DFT results

r2SCAN+rVV10 run on bare Mo(110) slab, reaction Mo(PhEt)2 → C16H19Mo* + H* (by C-H scission; Mo(PhEt)2 = bis(ethylbenzene)molybdenum) at a full inhibitor layer of acetylacetone (enol) (bound by Hacac → C5H7O2* + ½ H2; 3.3 per nm²), less one molecule per cell,, 1.54 nm² cell (remark: not checked against measurements) finished: transition-state energy relative to the separated reactants = 0.01 eV, activation energy from the adsorbed state = 0.95 eV, ΔE_TS = E_TS(with inhibitor) − E_TS(without inhibitor), best site on each surface = 3.54 eV, reaction energy with the products still adsorbed, referenced to the separated reactants = -1.31 eV
PBE0-D3(BJ)/SMD//B3LYP-D4 run on the aqueous cleavage of the Si-O bond of Si(OH)3-OZr(OH)3 (a cluster model of a silicate of Zr) by F⁻, 3 further explicit waters, etchant at 1 mol/L, associative path (remark: this method missed its lab check; includes the metal's uptake of water; the metal may hold too few waters; forms with a further bridge, which can be much lower, were left out) finished: reactant-complex free energy at 25 °C, referenced to the free reactants = -31.5 kJ/mol, free energy of the Si–F bond-forming transition state TS1 relative to the isolated reactants at 25 °C = 45.5 kJ/mol, Gibbs free energy of the intermediate (adduct) relative to the separated reactants at 25 °C = 8.9 kJ/mol, ΔG_TS2 relative to the free reactants (Si-O breaking, T = 25 °C) = 30.1 kJ/mol, G(product complex) − G(separated reactants) at 25 °C = -0.2 kJ/mol